DFT results

## InPF6 [R-3m]
DD-r2SCANH with spin-orbit coupling results
excess of the least direct gap over the band gap by DD-r2SCANH: 0.15 eV

## tetragonal Tl2MgBr4 [I4/mmm]
DD-r2SCANH with spin-orbit coupling results
excess of the least direct gap over the band gap by DD-r2SCANH: 0.33 eV

## CsAgAu2S2 [Cmcm]
DD-r2SCANH with spin-orbit coupling results
excess of the least direct gap over the band gap by DD-r2SCANH: 0.17 eV

## monoclinic LiLuSi2O6 [C2/c]
DD-r2SCANH with spin-orbit coupling results
excess of the least direct gap over the band gap by DD-r2SCANH: 0.00 eV

## cubic ordered CsHg0.5Cd0.5F3 [Fm-3m]
DD-r2SCANH with spin-orbit coupling results
excess of the least direct gap over the band gap by DD-r2SCANH: 0.00 eV

## hexagonal LaHSe [P63/mmc]
DD-r2SCANH with spin-orbit coupling results
excess of the least direct gap over the band gap by DD-r2SCANH: 0.00 eV

## K2Ta3Cl9 [C2/m]
DD-r2SCANH with spin-orbit coupling results
excess of the least direct gap over the band gap by DD-r2SCANH: 0.05 eV

## monoclinic Hg2SO4 [P2/c]
DD-r2SCANH with spin-orbit coupling results
excess of the least direct gap over the band gap by DD-r2SCANH: 0.90 eV

## tetragonal CsLuOF2 [P4/mmm]
DD-r2SCANH with spin-orbit coupling results
excess of the least direct gap over the band gap by DD-r2SCANH: 0.00 eV

## KAlSe2 [I4/mcm]
DD-r2SCANH with spin-orbit coupling results
excess of the least direct gap over the band gap by DD-r2SCANH: 0.00 eV

## monoclinic Y(OH)2Cl [P21/m]
DD-r2SCANH with spin-orbit coupling results
excess of the least direct gap over the band gap by DD-r2SCANH: 0.00 eV

## monoclinic Na2TiS3 [C2/m]
DD-r2SCANH results
excess of the least direct gap over the band gap by DD-r2SCANH: 0.23 eV

## trigonal Rb2ZrF6 [P-3m1]
DD-r2SCANH with spin-orbit coupling results
excess of the least direct gap over the band gap by DD-r2SCANH: 0.00 eV

## orthorhombic K2SiO3 [Cmcm]
DD-r2SCANH results
excess of the least direct gap over the band gap by DD-r2SCANH: 0.11 eV

## Sr2ZnWO6 [P21/c]
DD-r2SCANH with spin-orbit coupling results
excess of the least direct gap over the band gap by DD-r2SCANH: 0.13 eV

## monoclinic Li2AlRhS4 [P2/c]
DD-r2SCANH with spin-orbit coupling results
excess of the least direct gap over the band gap by DD-r2SCANH: 0.17 eV